Calculated properties

HSE06-D3(BJ)//r2SCAN+rVV10 predicts that the reaction Sn(Me2amd)3* + F* → Sn vacancy + SnF(Me2amd)3(g) (Me2amd = N,N'-dimethylacetamidinate) at a top Sn atom (originally bonded to 6 F) on SnF4(001) (1.65 nm² cell) (remark: not checked against measurements; a state may be metastable) has a desorption energy of the etching product of 4.62 eV.

rev-vdW-DF2//r2SCAN+rVV10 gives the reaction La(OCH3)2* + Cl* → La vacancy + LaCl(OCH3)2(g) at a top La atom (originally bonded to 8 Cl) on (10$\bar{1}$0) LaCl$_{3}$ (1.96 nm² supercell) (remark: not checked against measurements) a desorption energy of the etching product of 4.51 eV.

r2SCAN+rVV10 predicts that the reaction ZrI4* → Zr vacancy + ZrI4(g) at a top Zr atom (originally bonded to 6 F) on β-ZrF$_{4}$ ($\bar{1}$11) facet (1.80 nm² supercell) (remark: not checked against measurements) has a desorption energy of the etching product of 0.93 eV.

RPBE//r2SCAN+rVV10 predicts that the reaction Zr(py)2* + 4 F* → Zr vacancy + ZrF4(py)2(g) (py = pyridine) at a top Zr atom (originally bonded to 6 F; already out on the surface, 6.4 Å from its lattice site) on F-terminated m-ZrO$_{2}$($\bar{1}$11) (18.0 F nm⁻²) (rebuilt surface geometry, in-plane cell area 1.33 nm²) (remark: not checked against measurements; crowded by its periodic images; includes a rearrangement of the surface; the surface has many rebuilt forms, and lower ones may exist; the surface is metastable, as it has a lower form) has a desorption energy of the etching product of 0.48 eV.

HSE06-D3(BJ)//r2SCAN+rVV10 gives the reaction Al(OiPr)2* + F* → Al vacancy + AlF(OiPr)2(g) at a top Al atom (originally bonded to 3 F and 3 O) on fluorine-passivated α-Al$_{2}$O$_{3}$(0001) with 10.2 fluorine atoms per nm² (rebuilt surface geometry, in-plane cell area 1.37 nm²) (remark: not checked against measurements; the surface has many rebuilt forms, and lower ones may exist) a desorption energy of the etching product of 6.79 eV.

HSE06-D3(BJ)//r2SCAN+rVV10 predicts that the reaction Sc(C2H5)3* → Sc vacancy + Sc(C2H5)3(g) at a top Sc atom (originally bonded to 5 F) on ScF3(100) at its fivefold site (1.62 nm² cell) (remark: not checked against measurements; includes a rearrangement of the surface; the vacancy's form may be peculiar to r2SCAN+rVV10) has a desorption energy of the etching product of 4.93 eV.

ωB97M-V//r2SCAN+rVV10 gives the reaction Hf(C2H5)2* + 2 F* → Hf vacancy + HfF2(C2H5)2(g) at a top Hf atom (originally bonded to 6 F) on ($\bar{1}$11) HfF$_{4}$ (1.78 nm² supercell) (remark: not checked against measurements) a desorption energy of the etching product of 3.04 eV.

r2SCAN+rVV10 gives the reaction CaCl2(TMEDA)* + 2 H* (on O) → Ca vacancy holding 2 H + CaCl2(TMEDA)(g) (TMEDA = tetramethylethylenediamine) at a top Ca atom (originally bonded to 5 O) on pristine CaO(100) surface (1.37 nm² supercell) (remark: not checked against measurements; a state may be metastable) a desorption energy of the etching product of 3.30 eV.

HSE06-D3(BJ)//r2SCAN+rVV10 gives the reaction Cu(CF3COO)* + H* (on O) → Cu vacancy holding 1 H + Cu(CF3COO)(g) at a top Cu atom (originally bonded to 1 O) on bare Cu2O(111) (1.24 nm² cell) (remark: not checked against measurements; its electronic state is in doubt) a desorption energy of the etching product of 4.77 eV.

HSE06-D3(BJ)//r2SCAN+rVV10 gives the reaction Cu(CH3CN)* + Cl* → Cu vacancy + CuCl(CH3CN)(g) at a top Cu atom (originally bonded to 3 Cl) on (110) CuCl (1.60 nm² supercell) (remark: not checked against measurements; the whole slab distorted, so it may not be the real surface) a desorption energy of the etching product of 1.99 eV.

HSE06-D3(BJ)//r2SCAN+rVV10 predicts that the reaction Mg(dmpe)* + 2 Cl* → Mg vacancy + MgCl2(dmpe)(g) (dmpe = 1,2-bis(dimethylphosphino)ethane) at a top Mg atom (originally bonded to 5 Cl) on (10$\bar{1}$4) MgCl$_{2}$ (1.56 nm² supercell) (remark: not checked against measurements) has a desorption energy of the etching product of 3.58 eV.

ωB97M-V//r2SCAN+rVV10 predicts that the reaction YH2* + F* → Y vacancy + YH2F(g) at a top Y atom (originally bonded to 3 O and 3 F) on fluorinated bixbyite Y2O3(111), with 3.1 F per nm² (1.94 nm² cell) (remark: not checked against measurements) has a desorption energy of the etching product of 8.91 eV.

HSE06-D3(BJ)//r2SCAN+rVV10 predicts that the reaction Ga(C2H5)3* → Ga vacancy + Ga(C2H5)3(g) at a top Ga atom (originally bonded to 5 F) on GaF$_{3}$(01$\bar{1}$2) (5-fold-coordinated site) (2.01 nm² supercell) (remark: not checked against measurements; a state may be metastable) has a desorption energy of the etching product of 2.17 eV.

RPBE//r2SCAN+rVV10 gives the reaction Ba(C2H5)* + F* → Ba vacancy + BaF(C2H5)(g) at a top Ba atom (originally bonded to 7 F) on (111) BaF$_{2}$ (1.48 nm² supercell) (remark: not checked against measurements) a desorption energy of the etching product of 3.72 eV.

RPBE//r2SCAN+rVV10 gives the reaction Mn(THF)* + 2 Cl* → Mn vacancy + MnCl2(THF)(g) at a top Mn atom (originally bonded to 5 Cl) on (10$\bar{1}$4) MnCl$_{2}$ (1.58 nm² supercell) (remark: not checked against measurements) a desorption energy of the etching product of 0.80 eV.

r2SCAN+rVV10 predicts that the reaction Zn(PMe3)* + 2 F* → ZnF2(PMe3)(g) at the added Zn atom (originally bonded to 5 F) on ZnF2(110) with one added ZnF2 unit (1.65 nm² cell) (remark: not checked against measurements; a state may be metastable) has a desorption energy of the etching product of 3.43 eV.

rev-vdW-DF2//r2SCAN+rVV10 predicts that the reaction Cu(CF3COO)2* → Cu vacancy + Cu(CF3COO)2(g) at a top Cu atom (originally bonded to 4 Cl) on CuCl2(001) (1.67 nm² cell) (remark: not checked against measurements; a lower magnetic state may exist; its electronic state is in doubt) has a desorption energy of the etching product of 1.96 eV.

r2SCAN+rVV10 gives the reaction Cu(py)2* + I* → Cu vacancy + CuI(py)2(g) (py = pyridine) at a top Cu atom (originally bonded to 3 I) on (110) CuI (1.52 nm² supercell) (remark: not checked against measurements; a state may be metastable; crowded by its periodic images; includes a rearrangement of the surface; the vacancy's form may be peculiar to r2SCAN+rVV10) a desorption energy of the etching product of 2.80 eV.

HSE06-D3(BJ)//r2SCAN+rVV10 gives the reaction Al(Me2amd)* + 2 F* → Al vacancy + AlF2(Me2amd)(g) (Me2amd = N,N'-dimethylacetamidinate) at a top Al atom (originally bonded to 6 F) on α-AlF$_{3}$(01$\bar{1}$2), six-coordinated site (1.92 nm² supercell) (remark: not checked against measurements) a desorption energy of the etching product of 5.74 eV.

ωB97M-V//r2SCAN+rVV10 predicts that the reaction Sn(dmae)3* + F* → Sn vacancy + SnF(dmae)3(g) (dmae = 2-dimethylaminoethoxide) at a top Sn atom (originally bonded to 5 O and 1 F) on fluorinated rutile SnO$_{2}$(110) surface with F coverage of 9.3 nm⁻² (1.29 nm² supercell) (remark: not checked against measurements; a state may be metastable; crowded by its periodic images; sensitive to the slab's thickness) has a desorption energy of the etching product of 4.45 eV.

rev-vdW-DF2//r2SCAN+rVV10 gives the reaction Ca(CO)* + 2 F* → Ca vacancy + CaF2(CO)(g) at a top Ca atom (originally bonded to 7 F) on CaF2(111) (1.52 nm² cell) (remark: not checked against measurements) a desorption energy of the etching product of 5.78 eV.

ωB97M-V//r2SCAN+rVV10 gives the reaction In(tfac)* + 2 F* → In vacancy + InF2(tfac)(g) (tfac = trifluoroacetylacetonate) at a top In atom (originally bonded to 3 O and 3 F) on fluorinated bixbyite In2O3(111), with 3.4 F per nm² (1.78 nm² cell) (remark: not checked against measurements; a state may be metastable) a desorption energy of the etching product of 6.14 eV.

RPBE//r2SCAN+rVV10 predicts that the reaction Pd(PEt3)2* + 2 Cl* → Pd vacancy + PdCl2(PEt3)2(g) at a top Pd atom (originally bonded to 4 Cl) on α-PdCl$_{2}$, (110) surface (1.55 nm² supercell) (remark: not checked against measurements) has a desorption energy of the etching product of -0.39 eV.

rev-vdW-DF2//r2SCAN+rVV10 predicts that the reaction Co(dmae)* + Cl* → Co vacancy + CoCl(dmae)(g) (dmae = 2-dimethylaminoethoxide) at a top Co atom (originally bonded to 5 Cl) on (10$\bar{1}$4) CoCl$_{2}$ (1.49 nm² supercell) (remark: not checked against measurements; its electronic state is in doubt) has a desorption energy of the etching product of 2.43 eV.